Relaxed structures from a DFT study of the reaction TiCl4 → TiCl3* + Cl* (dissociative adsorption) on bare monoclinic ZrO2(-111)

They can include metastable forms, forms that only their symmetry keeps from distorting, and reference structures, such as a clean host or a free molecule. Many lattices were held, and may come from another functional. Learned potentials proposed many of the starting structures, and made any amorphous part.

A slab (4 Cl, 72 O, 1 Ti and 36 Zr atoms), relaxed in r2SCAN+rVV10 with the first 36 atoms held:
113
Lattice="11.9703 0 0 -4.9808 11.1149 0 0 0 27.5" pbc="T T F"
O 8.003 3.232 6
O 2.352 6.937 6
O -3.298 10.642 6
O 10.682 0.442 6.446
O 5.031 4.147 6.446
O -0.619 7.852 6.446
O 4.436 0.532 6.537
O -1.214 4.237 6.537
O 5.106 7.942 6.537
O 8.232 0.659 6.926
Zr 9.528 2.347 6.899
O 2.582 4.364 6.926
Zr 3.877 6.052 6.899
O -3.069 8.069 6.926
Zr -1.773 9.757 6.899
O 1.8 2.027 7.142
O 8.12 5.732 7.142
O 2.47 9.437 7.142
Zr 3.832 2.599 7.155
Zr -1.819 6.304 7.155
Zr 4.501 10.009 7.155
Zr 6.307 0.128 7.431
Zr 0.589 0.353 7.428
Zr 0.657 3.833 7.431
Zr 6.909 4.058 7.428
Zr 6.976 7.538 7.431
Zr 1.258 7.763 7.428
O 5.876 2.143 7.948
O 0.226 5.848 7.948
O 6.546 9.553 7.948
O -0.562 2.257 8.149
O 5.758 5.962 8.149
O 0.108 9.667 8.149
O 8.593 3.098 8.498
O 2.943 6.803 8.498
O -2.708 10.508 8.498
O 3.769 2.954 9.143
O -1.873 6.677 9.134
O 4.45 10.366 9.134
O 6.691 0.213 9.516
O 1.045 3.922 9.514
O 7.366 7.628 9.515
O 0.246 0.305 9.733
O 6.56 4.011 9.739
O 0.912 7.719 9.746
Zr 5.536 2.079 10.049
Zr 6.214 9.474 10.046
Zr -0.108 5.779 10.067
O 4.254 0.468 10.212
O -1.404 4.174 10.176
O 4.92 7.879 10.202
Zr -0.274 2.301 10.283
Zr 6.045 6.007 10.3
Zr 0.383 9.713 10.326
Zr 8.616 3.615 10.518
Zr 2.964 7.269 10.497
Zr -2.685 11.026 10.508
O 9.742 1.726 10.6
O 4.094 5.422 10.592
O -1.555 9.141 10.632
Zr 8.461 0.152 10.734
Zr 2.785 3.843 10.781
Zr -2.839 7.524 10.766
O 1.774 1.898 11.073
O 8.091 5.598 11.074
O 2.473 9.286 11.054
O 7.292 1.978 11.295
O 1.655 5.687 11.308
O -3.991 9.401 11.3
O 4.558 2.938 11.677
O -1.138 6.595 11.657
O 5.243 10.359 11.652
O -0.256 2.838 12.299
O 6.074 6.527 12.325
O 0.468 10.249 12.373
O 8.902 3.622 12.643
O 3.289 7.35 12.654
O -2.352 11.092 12.662
O 8.117 0.038 12.831
O 2.443 3.789 12.877
O -3.191 7.457 12.88
Zr 2.236 9.157 13.188
Zr 1.418 1.885 13.369
Zr 7.684 2.039 13.378
Zr 7.756 5.53 13.372
O 0.837 7.634 13.354
Zr -3.61 9.477 13.361
Zr 2.036 5.804 13.47
O 0.245 0.181 13.592
O 6.554 3.836 13.649
Zr 5.21 10.738 13.63
Zr 4.524 3.318 13.655
Zr -1.149 7.013 13.677
Zr -1.201 3.576 13.903
O 0.119 5.266 13.894
O 6.471 8.96 13.937
Zr -0.623 11.022 13.916
O 5.788 1.457 13.973
Zr 5.159 7.249 13.959
O -1.685 9.104 14.142
O 4.02 5.306 14.175
O 9.561 1.652 14.253
O 3.308 1.771 14.323
O -2.351 5.412 14.329
O 4.025 9.195 14.277
O 0.321 2.672 14.801
O 6.685 6.353 14.82
O 1.166 9.875 14.913
Cl 2.381 7.151 15.893
Ti 0.759 9.039 16.386
Cl -0.791 7.326 16.462
Cl -0.909 10.719 16.648
Cl 1.962 9.627 18.119

A slab (4 Cl, 72 O, 1 Ti and 36 Zr atoms), relaxed in r2SCAN+rVV10 with the first 36 atoms held:
113
Lattice="11.9703 0 0 -4.9808 11.1149 0 0 0 27.5" pbc="T T F"
O 8.003 3.232 6
O 2.352 6.937 6
O -3.298 10.642 6
O 10.682 0.442 6.446
O 5.031 4.147 6.446
O -0.619 7.852 6.446
O 4.436 0.532 6.537
O -1.214 4.237 6.537
O 5.106 7.942 6.537
O 8.232 0.659 6.926
Zr 9.528 2.347 6.899
O 2.582 4.364 6.926
Zr 3.877 6.052 6.899
O -3.069 8.069 6.926
Zr -1.773 9.757 6.899
O 1.8 2.027 7.142
O 8.12 5.732 7.142
O 2.47 9.437 7.142
Zr 3.832 2.599 7.155
Zr -1.819 6.304 7.155
Zr 4.501 10.009 7.155
Zr 6.307 0.128 7.431
Zr 0.589 0.353 7.428
Zr 0.657 3.833 7.431
Zr 6.909 4.058 7.428
Zr 6.976 7.538 7.431
Zr 1.258 7.763 7.428
O 5.876 2.143 7.948
O 0.226 5.848 7.948
O 6.546 9.553 7.948
O -0.562 2.257 8.149
O 5.758 5.962 8.149
O 0.108 9.667 8.149
O 8.593 3.098 8.498
O 2.943 6.803 8.498
O -2.708 10.508 8.498
O 3.77 2.955 9.143
O -1.872 6.678 9.134
O 4.45 10.366 9.135
O 6.692 0.213 9.517
O 1.046 3.922 9.513
O 7.367 7.628 9.515
O 0.246 0.305 9.734
O 6.561 4.011 9.739
O 0.912 7.72 9.746
Zr 5.537 2.079 10.049
Zr 6.215 9.475 10.046
Zr -0.106 5.78 10.067
O 4.254 0.469 10.211
O -1.403 4.174 10.175
O 4.921 7.879 10.202
Zr -0.273 2.302 10.282
Zr 6.047 6.007 10.3
Zr 0.384 9.712 10.326
Zr 8.617 3.615 10.518
Zr 2.965 7.269 10.497
Zr -2.684 11.026 10.508
O 9.743 1.726 10.599
O 4.095 5.423 10.592
O -1.554 9.142 10.632
Zr 8.461 0.152 10.734
Zr 2.786 3.844 10.781
Zr -2.838 7.524 10.765
O 1.776 1.899 11.072
O 8.093 5.598 11.074
O 2.474 9.286 11.055
O 7.294 1.979 11.294
O 1.656 5.687 11.307
O -3.991 9.401 11.3
O 4.559 2.939 11.677
O -1.137 6.595 11.656
O 5.242 10.358 11.653
O -0.255 2.839 12.297
O 6.076 6.528 12.326
O 0.469 10.25 12.372
O 8.904 3.622 12.642
O 3.289 7.349 12.654
O -2.351 11.093 12.662
O 8.117 0.038 12.831
O 2.445 3.79 12.877
O -3.19 7.457 12.88
Zr 2.236 9.158 13.189
Zr 1.419 1.886 13.368
Zr 7.685 2.04 13.377
Zr 7.758 5.531 13.373
O 0.838 7.634 13.351
Zr -3.61 9.477 13.36
Zr 2.037 5.805 13.471
O 0.245 0.182 13.587
Zr 5.21 10.739 13.631
Zr 4.526 3.319 13.654
O 6.557 3.836 13.655
Zr -1.147 7.013 13.675
Zr -1.201 3.575 13.902
O 0.12 5.266 13.892
O 6.472 8.962 13.94
Zr -0.623 11.023 13.914
O 5.789 1.459 13.972
Zr 5.16 7.248 13.959
O -1.684 9.105 14.14
O 4.022 5.308 14.175
O 9.56 1.652 14.255
O 3.309 1.773 14.323
O -2.35 5.412 14.329
O 4.025 9.194 14.276
O 0.321 2.671 14.8
O 6.687 6.354 14.821
O 1.16 9.877 14.912
Cl 2.378 7.152 15.892
Ti 0.751 9.047 16.387
Cl -0.796 7.33 16.46
Cl -0.917 10.718 16.651
Cl 1.964 9.642 18.109

A slab (4 Cl, 72 O, 1 Ti and 36 Zr atoms), relaxed in r2SCAN+rVV10 with the first 36 atoms held:
113
Lattice="11.9703 0 0 -4.9808 11.1149 0 0 0 27.5" pbc="T T F"
O 8.003 3.232 6
O 2.352 6.937 6
O -3.298 10.642 6
O 10.682 0.442 6.446
O 5.031 4.147 6.446
O -0.619 7.852 6.446
O 4.436 0.532 6.537
O -1.214 4.237 6.537
O 5.106 7.942 6.537
O 8.232 0.659 6.926
Zr 9.528 2.347 6.899
O 2.582 4.364 6.926
Zr 3.877 6.052 6.899
O -3.069 8.069 6.926
Zr -1.773 9.757 6.899
O 1.8 2.027 7.142
O 8.12 5.732 7.142
O 2.47 9.437 7.142
Zr 3.832 2.599 7.155
Zr -1.819 6.304 7.155
Zr 4.501 10.009 7.155
Zr 6.307 0.128 7.431
Zr 0.589 0.353 7.428
Zr 0.657 3.833 7.431
Zr 6.909 4.058 7.428
Zr 6.976 7.538 7.431
Zr 1.258 7.763 7.428
O 5.876 2.143 7.948
O 0.226 5.848 7.948
O 6.546 9.553 7.948
O -0.562 2.257 8.149
O 5.758 5.962 8.149
O 0.108 9.667 8.149
O 8.593 3.098 8.498
O 2.943 6.803 8.498
O -2.708 10.508 8.498
O 3.775 2.955 9.142
O -1.874 6.69 9.136
O 4.458 10.396 9.132
O 6.691 0.224 9.511
O 1.055 3.923 9.513
O 7.365 7.631 9.516
O 0.24 0.305 9.746
O 6.572 4.017 9.741
O 0.905 7.714 9.739
Zr 5.54 2.072 10.042
O -1.402 4.178 10.144
Zr -0.109 5.782 10.053
Zr 6.215 9.48 10.079
O 4.247 0.469 10.219
O 4.919 7.869 10.167
Zr -0.257 2.302 10.301
Zr 6.047 6.007 10.289
Zr 0.368 9.723 10.283
Zr 8.631 3.634 10.51
Zr 2.978 7.267 10.482
Zr -2.708 11.007 10.529
O 9.767 1.735 10.649
O 4.097 5.419 10.596
O -1.552 9.139 10.617
Zr 8.487 0.151 10.738
Zr 2.785 3.828 10.785
Zr -2.864 7.561 10.778
O 2.443 9.304 11.002
O 1.799 1.884 11.083
O 8.105 5.623 11.071
O 7.308 1.979 11.294
O 1.66 5.687 11.311
O -4.002 9.399 11.317
O 4.582 2.949 11.66
O -1.14 6.599 11.654
O 5.145 10.258 11.674
O -0.175 2.97 12.272
O 6.102 6.537 12.318
O 0.45 10.255 12.373
O 8.909 3.693 12.621
O 3.322 7.385 12.618
O -2.337 11.032 12.685
O 8.141 0.031 12.877
O 2.465 3.78 12.886
O -3.189 7.52 12.912
Zr 2.176 9.173 13.086
O 0.118 0.242 13.232
Zr 7.812 5.547 13.347
O 0.894 7.637 13.348
Zr 1.428 1.858 13.412
Zr 7.695 2.069 13.355
Zr 2.078 5.8 13.436
Zr -3.625 9.518 13.512
Zr 4.566 3.312 13.628
Zr -1.098 7.032 13.621
O 6.59 3.856 13.658
Zr 5.207 10.803 13.692
Zr -1.168 3.613 13.871
Zr -0.635 10.985 13.921
O 5.815 1.453 13.956
O 0.187 5.312 13.981
Zr 5.188 7.2 13.956
O 6.376 9.03 13.973
O 9.626 1.755 14.113
O 4.056 5.323 14.14
O -1.483 9.014 14.14
O 3.375 1.78 14.269
O -2.307 5.455 14.328
O 3.823 9.069 14.46
O 0.309 2.65 14.794
O 6.721 6.365 14.811
O 1.378 9.978 14.987
Cl -3.169 10.782 15.677
Cl 2.454 7.057 16.036
Ti 2.689 9.439 16.027
Cl 4.432 10.991 16.396
Cl 1.951 9.621 18.116

A slab (4 Cl, 72 O, 1 Ti and 36 Zr atoms), relaxed in r2SCAN+rVV10 with the first 36 atoms held:
113
Lattice="11.9703 0 0 -4.9808 11.1149 0 0 0 27.5" pbc="T T F"
O 8.003 3.232 6
O 2.352 6.937 6
O -3.298 10.642 6
O 10.682 0.442 6.446
O 5.031 4.147 6.446
O -0.619 7.852 6.446
O 4.436 0.532 6.537
O -1.214 4.237 6.537
O 5.106 7.942 6.537
O 8.232 0.659 6.926
Zr 9.528 2.347 6.899
O 2.582 4.364 6.926
Zr 3.877 6.052 6.899
O -3.069 8.069 6.926
Zr -1.773 9.757 6.899
O 1.8 2.027 7.142
O 8.12 5.732 7.142
O 2.47 9.437 7.142
Zr 3.832 2.599 7.155
Zr -1.819 6.304 7.155
Zr 4.501 10.009 7.155
Zr 6.307 0.128 7.431
Zr 0.589 0.353 7.428
Zr 0.657 3.833 7.431
Zr 6.909 4.058 7.428
Zr 6.976 7.538 7.431
Zr 1.258 7.763 7.428
O 5.876 2.143 7.948
O 0.226 5.848 7.948
O 6.546 9.553 7.948
O -0.562 2.257 8.149
O 5.758 5.962 8.149
O 0.108 9.667 8.149
O 8.593 3.098 8.498
O 2.943 6.803 8.498
O -2.708 10.508 8.498
O 3.77 2.957 9.139
O 4.452 10.369 9.125
O -1.881 6.667 9.15
O 6.69 0.209 9.508
O 1.046 3.93 9.517
O 7.369 7.621 9.52
O 0.237 0.297 9.742
O 6.567 4.019 9.736
O 0.917 7.717 9.741
Zr 5.537 2.073 10.04
Zr -0.114 5.784 10.067
Zr 6.231 9.467 10.059
O 4.258 0.467 10.232
O -1.399 4.18 10.196
O 4.916 7.872 10.196
Zr -0.261 2.295 10.296
Zr 6.043 6.007 10.298
Zr 0.373 9.713 10.304
Zr 8.62 3.62 10.517
Zr 2.967 7.269 10.491
Zr -2.702 11.008 10.521
O 9.754 1.722 10.613
O 4.084 5.427 10.599
O -1.56 9.139 10.584
Zr 8.468 0.15 10.708
Zr 2.777 3.833 10.78
Zr -2.846 7.548 10.802
O 1.791 1.891 11.061
O 8.092 5.603 11.099
O 2.463 9.288 11.052
O 7.299 1.981 11.281
O 1.646 5.696 11.337
O -3.988 9.383 11.314
O 4.573 2.956 11.645
O 5.175 10.293 11.634
O -1.073 6.673 11.684
O -0.223 2.857 12.294
O 6.057 6.535 12.328
O 0.458 10.17 12.372
O 8.912 3.619 12.632
O 3.186 7.37 12.671
O -2.338 11.067 12.652
O 8.112 0.037 12.822
O 2.441 3.754 12.876
O -3.22 7.455 12.921
Zr 2.226 9.234 13.177
O 0.167 0.2 13.294
Zr 1.427 1.838 13.404
Zr 7.695 2.041 13.364
Zr 7.743 5.532 13.376
Zr 2.094 5.747 13.481
Zr -3.591 9.502 13.483
Zr 4.56 3.291 13.613
Zr 5.206 10.742 13.603
O 6.585 3.824 13.697
Zr -1.175 6.959 13.705
O 0.136 5.245 13.839
O 5.801 1.417 13.89
Zr -1.187 3.554 13.886
O 6.439 8.991 13.949
Zr -0.655 10.991 13.909
Zr 5.16 7.266 13.962
O 0.965 7.647 13.986
O -1.517 8.994 13.961
O 4.069 5.282 14.08
O 9.568 1.639 14.233
O 3.365 1.792 14.288
O -2.367 5.382 14.335
O 3.959 9.195 14.306
O 0.309 2.632 14.808
O 6.667 6.374 14.826
O 1.02 9.942 14.999
Cl -2.971 10.705 15.689
Ti 0.966 8.41 15.9
Cl 2.686 6.791 16.076
Cl -0.946 7.298 16.432
Cl 1.438 9.18 17.926

A slab (4 Cl, 72 O, 1 Ti and 36 Zr atoms), relaxed in r2SCAN+rVV10 with the first 36 atoms held:
113
Lattice="11.9703 0 0 -4.9808 11.1149 0 0 0 27.5" pbc="T T F"
O 8.003 3.232 6
O 2.352 6.937 6
O -3.298 10.642 6
O 10.682 0.442 6.446
O 5.031 4.147 6.446
O -0.619 7.852 6.446
O 4.436 0.532 6.537
O -1.214 4.237 6.537
O 5.106 7.942 6.537
O 8.232 0.659 6.926
Zr 9.528 2.347 6.899
O 2.582 4.364 6.926
Zr 3.877 6.052 6.899
O -3.069 8.069 6.926
Zr -1.773 9.757 6.899
O 1.8 2.027 7.142
O 8.12 5.732 7.142
O 2.47 9.437 7.142
Zr 3.832 2.599 7.155
Zr -1.819 6.304 7.155
Zr 4.501 10.009 7.155
Zr 6.307 0.128 7.431
Zr 0.589 0.353 7.428
Zr 0.657 3.833 7.431
Zr 6.909 4.058 7.428
Zr 6.976 7.538 7.431
Zr 1.258 7.763 7.428
O 5.876 2.143 7.948
O 0.226 5.848 7.948
O 6.546 9.553 7.948
O -0.562 2.257 8.149
O 5.758 5.962 8.149
O 0.108 9.667 8.149
O 8.593 3.098 8.498
O 2.943 6.803 8.498
O -2.708 10.508 8.498
O 3.763 2.945 9.137
O -1.873 6.662 9.138
O 4.44 10.361 9.141
O 6.689 0.207 9.514
O 1.049 3.923 9.516
O 7.358 7.626 9.519
O 0.244 0.297 9.74
O 6.562 4.012 9.737
O 0.909 7.707 9.735
Zr 5.546 2.068 10.044
Zr -0.1 5.771 10.063
Zr 6.193 9.484 10.071
O 4.255 0.46 10.243
O -1.397 4.176 10.189
O 4.923 7.869 10.231
Zr -0.266 2.295 10.285
Zr 6.042 6 10.312
Zr 0.375 9.698 10.271
Zr 8.616 3.604 10.512
Zr 2.972 7.267 10.504
Zr -2.693 11.004 10.515
O 9.755 1.729 10.597
O 4.084 5.428 10.579
O -1.575 9.122 10.58
Zr 8.474 0.153 10.766
Zr 2.783 3.841 10.785
Zr -2.86 7.527 10.755
O 2.439 9.291 11.046
O 1.79 1.874 11.078
O 8.103 5.595 11.069
O 7.312 1.982 11.283
O 1.663 5.7 11.327
O -4.013 9.383 11.326
O 4.552 2.972 11.62
O -1.122 6.618 11.663
O 5.222 10.353 11.68
O -0.216 2.856 12.284
O 0.371 10.092 12.348
O 6.081 6.44 12.36
O 8.881 3.655 12.65
O 3.302 7.416 12.694
O -2.377 11.004 12.669
O 8.105 0.029 12.859
O 2.435 3.738 12.89
O -3.2 7.451 12.877
Zr 2.121 9.153 13.16
Zr 1.429 1.86 13.381
Zr 7.693 2.047 13.419
Zr 7.777 5.482 13.35
Zr -3.675 9.435 13.405
Zr 2.085 5.789 13.508
O 0.837 7.625 13.481
O 0.232 0.15 13.6
O 5.694 1.389 13.596
Zr 4.535 3.215 13.599
Zr -1.142 7.003 13.64
O 6.566 3.786 13.72
Zr 5.214 10.781 13.729
Zr -1.168 3.578 13.884
O 0.143 5.276 13.902
O 6.316 8.918 13.901
Zr -0.614 10.955 13.864
O 4.133 5.205 13.979
Zr 5.159 7.095 14.044
O 9.689 1.691 14.061
O -2.321 5.434 14.337
O -1.749 9.076 14.302
O 3.31 1.673 14.369
O 3.695 9.365 14.578
O 0.345 2.668 14.793
O 6.725 6.301 14.85
O 1.224 10.113 14.927
Cl 2.753 6.816 15.787
Ti 2.734 10.27 15.943
Cl 7.371 1.487 16.091
Cl 5.114 10.864 16.421
Cl 2.227 9.503 17.924

A slab (4 Cl, 72 O, 1 Ti and 36 Zr atoms), relaxed in r2SCAN+rVV10 with the first 36 atoms held:
113
Lattice="11.9703 0 0 -4.9808 11.1149 0 0 0 27.5" pbc="T T F"
O 8.003 3.232 6
O 2.352 6.937 6
O -3.298 10.642 6
O 10.682 0.442 6.446
O 5.032 4.147 6.446
O -0.619 7.852 6.446
O 4.436 0.532 6.537
O -1.214 4.237 6.537
O 5.106 7.942 6.537
O 8.232 0.659 6.926
Zr 9.528 2.347 6.899
O 2.582 4.364 6.926
Zr 3.877 6.052 6.899
O -3.069 8.069 6.926
Zr -1.773 9.757 6.899
O 1.8 2.027 7.142
O 8.12 5.732 7.142
O 2.47 9.437 7.142
Zr 3.832 2.599 7.155
Zr -1.819 6.304 7.155
Zr 4.501 10.009 7.155
Zr 6.307 0.128 7.431
Zr 0.589 0.353 7.428
Zr 0.657 3.833 7.431
Zr 6.909 4.058 7.428
Zr 6.976 7.538 7.431
Zr 1.258 7.762 7.428
O 5.876 2.143 7.948
O 0.226 5.848 7.948
O 6.546 9.553 7.948
O -0.562 2.257 8.149
O 5.758 5.962 8.149
O 0.108 9.667 8.149
O 8.593 3.098 8.498
O 2.943 6.803 8.498
O -2.708 10.508 8.498
O 3.775 2.955 9.142
O -1.874 6.69 9.136
O 4.457 10.396 9.132
O 6.691 0.224 9.511
O 1.055 3.924 9.513
O 7.365 7.631 9.515
O 0.239 0.305 9.745
O 6.572 4.016 9.74
O 0.905 7.714 9.739
Zr 5.54 2.072 10.042
O -1.402 4.179 10.144
Zr -0.109 5.783 10.053
Zr 6.215 9.481 10.078
O 4.247 0.469 10.22
O 4.919 7.869 10.168
Zr -0.257 2.303 10.301
Zr 6.047 6.007 10.289
Zr 0.367 9.723 10.283
Zr 8.631 3.633 10.511
Zr 2.978 7.267 10.482
Zr -2.709 11.008 10.529
O 9.767 1.735 10.648
O 4.097 5.42 10.597
O -1.553 9.139 10.617
Zr 8.486 0.151 10.738
Zr 2.785 3.828 10.785
Zr -2.864 7.561 10.778
O 2.442 9.304 11.004
O 1.799 1.884 11.082
O 8.106 5.623 11.071
O 7.308 1.979 11.295
O 1.661 5.687 11.312
O -4.002 9.399 11.317
O 4.582 2.95 11.66
O -1.139 6.6 11.654
O 5.145 10.258 11.673
O -0.175 2.969 12.272
O 6.103 6.537 12.318
O 0.45 10.253 12.375
O 8.909 3.692 12.621
O 3.322 7.385 12.619
O -2.338 11.032 12.684
O 8.141 0.031 12.877
O 2.465 3.78 12.886
O -3.189 7.519 12.912
Zr 2.176 9.174 13.088
O 0.118 0.242 13.231
Zr 7.812 5.547 13.348
Zr 1.428 1.858 13.412
Zr 7.695 2.069 13.355
Zr 2.079 5.8 13.436
O 0.895 7.638 13.353
Zr -3.624 9.518 13.511
Zr 4.566 3.312 13.628
Zr -1.097 7.032 13.621
O 6.59 3.856 13.66
Zr 5.208 10.804 13.692
Zr -1.168 3.612 13.871
Zr -0.636 10.986 13.92
O 5.815 1.452 13.954
O 0.188 5.311 13.981
Zr 5.189 7.2 13.955
O 6.377 9.03 13.971
O 9.625 1.755 14.115
O 4.057 5.322 14.14
O -1.483 9.015 14.138
O 3.375 1.78 14.269
O -2.306 5.455 14.329
O 3.828 9.071 14.458
O 0.309 2.65 14.794
O 6.721 6.365 14.812
O 1.387 9.977 14.994
Cl -3.171 10.781 15.676
Cl 2.465 7.057 16.037
Ti 2.703 9.439 16.028
Cl 4.453 10.987 16.391
Cl 2.004 9.613 18.133
